* MAX-phase GaNb₂C: r2SCAN absorption cross section per unit volume of a small sphere in water from 400 to 700 nm 10 μm²/μm³, absorption cross section per unit volume of a small sphere in water from 700 to 1350 nm 5.9 μm²/μm³
* IrRhCaAs₂ (space group I4̄m2): r2SCAN absorption cross section per unit volume of a small sphere in water from 400 to 700 nm 19 μm²/μm³, absorption cross section per unit volume of a small sphere in water from 700 to 1350 nm 7.3 μm²/μm³
* RhMg₂Ca₆ (space group Fm3̄m): r2SCAN absorption cross section per unit volume of a small sphere in water from 400 to 700 nm 57 μm²/μm³, absorption cross section per unit volume of a small sphere in water from 700 to 1350 nm 4.8 μm²/μm³
* MnZn₂CuS₄ (space group I4̄2m): r2SCAN absorption cross section per unit volume of a small sphere in water from 400 to 700 nm 2.8 μm²/μm³, absorption cross section per unit volume of a small sphere in water from 700 to 1350 nm 16 μm²/μm³
* La₂SrSbN (space group P4/mmm): r2SCAN+rVV10 absorption cross section per unit volume of a small sphere in water from 400 to 700 nm 14 μm²/μm³, absorption cross section per unit volume of a small sphere in water from 700 to 1350 nm 18 μm²/μm³
* AlPt₆Ge (space group I4̄2m): r2SCAN absorption cross section per unit volume of a small sphere in water from 400 to 700 nm 11 μm²/μm³, absorption cross section per unit volume of a small sphere in water from 700 to 1350 nm 3.6 μm²/μm³
* Hf3Zr3IrSb2 (space group P-62m): r2SCAN absorption cross section per unit volume of a small sphere in water from 400 to 700 nm 15 μm²/μm³, absorption cross section per unit volume of a small sphere in water from 700 to 1350 nm 4.5 μm²/μm³
* SnAgCa (space group P6̄m2): r2SCAN absorption cross section per unit volume of a small sphere in water from 400 to 700 nm 17 μm²/μm³, absorption cross section per unit volume of a small sphere in water from 700 to 1350 nm 5.4 μm²/μm³
* Sc3Ag2Al7 (space group R-3m): r2SCAN absorption cross section per unit volume of a small sphere in water from 400 to 700 nm 12 μm²/μm³, absorption cross section per unit volume of a small sphere in water from 700 to 1350 nm 4.0 μm²/μm³
* Pt₅Pd₅Nb₂ (space group C2/m): r2SCAN absorption cross section per unit volume of a small sphere in water from 400 to 700 nm 8.2 μm²/μm³, absorption cross section per unit volume of a small sphere in water from 700 to 1350 nm 2.8 μm²/μm³
* ordered MgIn₀.₇₅Al₀.₂₅ (space group P4/mmm): r2SCAN absorption cross section per unit volume of a small sphere in water from 400 to 700 nm 6.0 μm²/μm³, absorption cross section per unit volume of a small sphere in water from 700 to 1350 nm 1.3 μm²/μm³
* Al₂CuCr (space group P4/mmm): r2SCAN absorption cross section per unit volume of a small sphere in water from 400 to 700 nm 12 μm²/μm³, absorption cross section per unit volume of a small sphere in water from 700 to 1350 nm 4.5 μm²/μm³
* V₃Zr₂Si₄ (space group P2₁/c): r2SCAN absorption cross section per unit volume of a small sphere in water from 400 to 700 nm 14 μm²/μm³, absorption cross section per unit volume of a small sphere in water from 700 to 1350 nm 5.4 μm²/μm³
* EuGe₂ (space group Cmmm): r2SCAN absorption cross section per unit volume of a small sphere in water from 400 to 700 nm 19 μm²/μm³, absorption cross section per unit volume of a small sphere in water from 700 to 1350 nm 5.1 μm²/μm³
* AlZnAu₄Sc₂ (space group R3̄m): r2SCAN absorption cross section per unit volume of a small sphere in water from 400 to 700 nm 26 μm²/μm³, absorption cross section per unit volume of a small sphere in water from 700 to 1350 nm 3.4 μm²/μm³
* Ga₃Au₃La (space group Pmmn): r2SCAN absorption cross section per unit volume of a small sphere in water from 400 to 700 nm 15 μm²/μm³, absorption cross section per unit volume of a small sphere in water from 700 to 1350 nm 4.4 μm²/μm³
* Sr2ScRh4Sb3 (space group P-4m2): r2SCAN absorption cross section per unit volume of a small sphere in water from 400 to 700 nm 17 μm²/μm³, absorption cross section per unit volume of a small sphere in water from 700 to 1350 nm 7.6 μm²/μm³
* RhNiTe₄ (space group P2/m): r2SCAN+rVV10 absorption cross section per unit volume of a small sphere in water from 400 to 700 nm 17 μm²/μm³, absorption cross section per unit volume of a small sphere in water from 700 to 1350 nm 4.4 μm²/μm³
* Ag6SnBi (space group Pmm2): r2SCAN absorption cross section per unit volume of a small sphere in water from 400 to 700 nm 14 μm²/μm³, absorption cross section per unit volume of a small sphere in water from 700 to 1350 nm 3.9 μm²/μm³
* NiZr₂P₂ (space group P6₃/mmc): r2SCAN absorption cross section per unit volume of a small sphere in water from 400 to 700 nm 14 μm²/μm³, absorption cross section per unit volume of a small sphere in water from 700 to 1350 nm 4.6 μm²/μm³
* Ga₁₂Pt₆Ca (space group R3̄m): r2SCAN absorption cross section per unit volume of a small sphere in water from 400 to 700 nm 11 μm²/μm³, absorption cross section per unit volume of a small sphere in water from 700 to 1350 nm 3.3 μm²/μm³
* IrBa₄Se (space group C2/m): r2SCAN+rVV10 absorption cross section per unit volume of a small sphere in water from 400 to 700 nm 18 μm²/μm³, absorption cross section per unit volume of a small sphere in water from 700 to 1350 nm 14 μm²/μm³
* LaMg6Si2 (space group P4/mmm): r2SCAN absorption cross section per unit volume of a small sphere in water from 400 to 700 nm 13 μm²/μm³, absorption cross section per unit volume of a small sphere in water from 700 to 1350 nm 3.8 μm²/μm³
* Ta₄CuSe₈ (space group P6₃/mmc): r2SCAN absorption cross section per unit volume of a small sphere in water from 400 to 700 nm 5.6 μm²/μm³, absorption cross section per unit volume of a small sphere in water from 700 to 1350 nm 7.0 μm²/μm³
* Sr2AuGa3 (space group P-6m2): r2SCAN absorption cross section per unit volume of a small sphere in water from 400 to 700 nm 22 μm²/μm³, absorption cross section per unit volume of a small sphere in water from 700 to 1350 nm 9.5 μm²/μm³
* Mg5Rh6Al (space group Immm): r2SCAN absorption cross section per unit volume of a small sphere in water from 400 to 700 nm 24 μm²/μm³, absorption cross section per unit volume of a small sphere in water from 700 to 1350 nm 6.6 μm²/μm³
* ordered ZrAs₀.₂P₀.₈ (space group Immm): r2SCAN absorption cross section per unit volume of a small sphere in water from 400 to 700 nm 20 μm²/μm³, absorption cross section per unit volume of a small sphere in water from 700 to 1350 nm 8.7 μm²/μm³
* AuAg₂Ca₄ (space group R3̄m): r2SCAN absorption cross section per unit volume of a small sphere in water from 400 to 700 nm 48 μm²/μm³, absorption cross section per unit volume of a small sphere in water from 700 to 1350 nm 4.2 μm²/μm³
* Ta₄BC (space group P2/m): r2SCAN absorption cross section per unit volume of a small sphere in water from 400 to 700 nm 11 μm²/μm³, absorption cross section per unit volume of a small sphere in water from 700 to 1350 nm 5.0 μm²/μm³
* Ag3Au7Sn2 (space group P2/m): r2SCAN absorption cross section per unit volume of a small sphere in water from 400 to 700 nm 24 μm²/μm³, absorption cross section per unit volume of a small sphere in water from 700 to 1350 nm 1.9 μm²/μm³
* ordered BaZn₂Ga₀.₅Al₁.₅ (space group P4̄m2): r2SCAN absorption cross section per unit volume of a small sphere in water from 400 to 700 nm 16 μm²/μm³, absorption cross section per unit volume of a small sphere in water from 700 to 1350 nm 6.9 μm²/μm³
* Cr₃Ta₃C (space group Fd3̄m): r2SCAN absorption cross section per unit volume of a small sphere in water from 400 to 700 nm 10 μm²/μm³, absorption cross section per unit volume of a small sphere in water from 700 to 1350 nm 3.2 μm²/μm³